Calculated properties

According to DFT-HSE06, ZnSb2O4 in P42/mbc has a calculated band-gap energy of 3.57 eV.
According to DFT-r2SCAN, L21 Au<sub>2</sub>InLu has a net spin moment of 0.00 μ_B/atom.
According to DFT-PBE, the (110) surface of V7Pt in I4/mmm has a surface energy γ of 2.81 J m⁻².
At the VASP (PBE) level, fluorine on the Si(111) surface strained by −2% shows a grafting energy of -0.831 eV per site.
According to DFT-HSE06, Cl<sub>4</sub>Na<sub>2</sub>Zn in Fd-3m, No. 227 has a calculated smallest direct gap of 5.70 eV.
According to DFT-PBE, N<sub>4</sub>NaTa<sub>3</sub> in P-3m1, No. 164 has a net spin moment of 0.00 μ_B/atom.
At the G0W0@r²SCAN level, O<sub>12</sub>PbSn<sub>3</sub>Zn<sub>4</sub> in P1, No. 1 shows a quasi-particle gap from single-shot GW of 2.76 eV.
According to DFT-r2SCAN, Cu<sub>10</sub>HSb<sub>2</sub>Y<sub>2</sub> in P-4m2, No. 115 has a cell volume per atom of 14.8 Å³/atom.
According to DFT-PBE, KMo<sub>2</sub>P<sub>2</sub> in I4/mmm, No. 139 has a ρ<sub>calc</sub> of 4.57 g/cm3, an atomisation energy per atom of 4.49 eV atom⁻¹ and a total DOS at the Fermi energy of 0.20 per eV per atom.
According to DFT-r2SCAN, H<sub>6</sub>LiNaSr<sub>2</sub> in P2<sub>1</sub>/c, No. 14 has a calculated band-gap energy of 3.44 eV.
According to r²SCAN+rVV10, ilmenite BiNaO<sub>3</sub> in R-3, No. 148 has a net spin moment of 0.00 μ_B/atom.
At the DFT-r2SCAN level, YMoC in C2/m shows a cell volume per atom of 17.2 Å³/atom.
According to DFT-HSE06, ilmenite CdSnO3 in R-3 has a calculated smallest direct gap of 2.92 eV. In experiments on it, the band gap is 3.07 eV (ilmenite).
According to DFT (LDA), CuRhZn<sub>2</sub> in P4/mmm, No. 123 has a ρ<sub>calc</sub> of 10.02 g/cm3 and a total DOS at the Fermi energy of 0.20 per eV per atom.
At the r²SCAN+rVV10 level, La<sub>2</sub>Si<sub>2</sub>Th (100) in P4/mbm, No. 127 shows a work function φ of 2.78 eV.
At the RPBE level, AsPd<sub>5</sub> (001) in C2/m, No. 12 shows a DFT-RPBE adsorption energy E<sub>ads</sub> of H of -0.31 eV, a RPBE E<sub>ad</sub>(CO) of -1.39 eV and a RPBE adsorption energy of H relative to that of CO of 1.08 eV.
At the DFT code (PBEsol) level, SiC: 4H-SiC with 1 C and 1 N added, and 2 Si removed, structure f6c727 shows an energy relative to the starting structure of -7.16 eV.
According to our DFT code (r²SCAN), WS<sub>2</sub> grown at 1100 °C (anion share 0) with Nb at a doping level of 10^20.3 cm⁻³ has a log₁₀(p/cm⁻³) of 20.30 and a dopant supersaturation of -0.0441 eV.
At the band alignment in G0W0 (on r²SCAN's bands) level, BiClO<sub>2</sub>Zn (100) in P4mm, No. 99 shows a G₀W₀ ionisation potential (IP) of 7.54 eV and a one-shot GW electron affinity at the most stable facet of 3.97 eV.
According to DFT-r2SCAN, Na3VO4 in P-421c has a cell volume per atom of 12.8 Å³/atom.
At the DFT-PBE level, AcN<sub>2</sub>Th in R-3m, No. 166 shows a ΔH<sub>f</sub> of -1.34 eV atom⁻¹.
At the r²SCAN+D4 level, INTh in P4/nmm, No. 129 shows a calculated smallest direct gap of 3.10 eV.
At the r²SCAN+rVV10 level, α-La<sub>2</sub>S<sub>3</sub> shows a net spin moment of 0.00 μ_B/atom.
According to RPBE, the Ru(0001) surface at a temperature of 300 °C and a pressure of 100 Pa has a minimum exchange energy with the second layer of 0.00 eV and an OH + H reaction barrier of 1.08 eV.